DFT results

Crystal & Space group & Case & Method & Remark & Substitutional energy [eV] \\
\hline
ordered Sn0.4Ge0.2Si0.4 & P1, no. 1 & P substitutional on Sn (P_Sn) (site 2 of 4), 1 out of 12 & HSE06 & doubtful: it includes the strain energy of another functional's geometry & 0.58 \\
SiSe2 & P21/c & Bi substituting for Si (site 1 of 2), 1 in 8 & HSE06+D3(BJ) & - & 1.74 \\
Ti2TaZn6 & P6/mmm, no. 191 & Au substitutional on Zn (Au_Zn), 1 out of 18 & SevenNet-l3i5 (machine-learned potential) & - & -0.21 \\
Sc2RuNi & Fm-3m, no. 225 & Lu substitutional on Sc (Lu_Sc), 1 out of 16 & MACE-MPA-0 (machine-learned potential) & - & 0.23 \\
Ti5In2Bi & I4/mmm, no. 139 & Ag substitutional on In (Ag_In), 1 out of 8 & HSE06 & - & 0.84 \\
Cu11In9 & P2/m & Pb substituting for In (site 1 of 5), 1 in 18 & BLYP & doubtful: it includes the strain energy of another functional's geometry & 0.55 \\
MgMoIr2 & P4/mmm, no. 123 & Pd substitutional on Ir (Pd_Ir), 1 out of 16 & r²SCAN+SOC & doubtful: it includes the strain energy of another functional's geometry & 0.03 \\
squaric acid (C2HO2) & - & Br substitutional on O (Br_O) (site 4 of 4), 1 out of 16 & r²SCAN+D3(BJ) & - & 3.81 \\
MoBiF6 & R-3, no. 148 & Pb substitutional on Bi (Pb_Bi), 1 out of 4 & r²SCAN+rVV10 & - & -0.40 \\
Sr4Hf3ZrO12 & P-1, no. 2 & P substitutional on O (P_O) (site 6 of 6), 1 out of 24 & r2SCAN & doubtful: two programs disagree under PBEsol & 7.92 \\
ordered ScSe0.25S0.75 & Pm-3m, no. 221 & Hf substitutional on Sc (Hf_Sc) (next to 6 S), 1 out of 16 & PBEsol & doubtful & 1.37 \\
Ga6AsSb5 & R3, no. 146 & Pb substitutional on Ga (Pb_Ga) (site 4 of 4), 1 out of 12 & HSE06 & doubtful: it includes the strain energy of another functional's geometry & 1.53 \\
InGaAl3P5 & P1 & Cd substituting for Al (site 2 of 3), 1 in 12 & r²SCAN+D3(BJ)-ATM & doubtful: it includes the strain energy of another functional's geometry & 2.05 \\
Cd7HgS6Te2 & P3m1, no. 156 & As substitutional on S (As_S) (site 1 of 6), 1 out of 18 & PBEsol & - & 2.03 \\
TaMo2 & P-3m1, no. 164 & Re substitutional on Mo (Re_Mo) (next to 2 Mo and 6 Ta), 1 out of 24 & MACE-MPA-0 (machine-learned potential) & - & -0.36 \\
B20 RuSi & - & Mo substitutional on Si (Mo_Si), 1 out of 16 & r²SCAN+D3(BJ)-ATM+SOC & doubtful: it includes the strain energy of another functional's geometry & 2.33 \\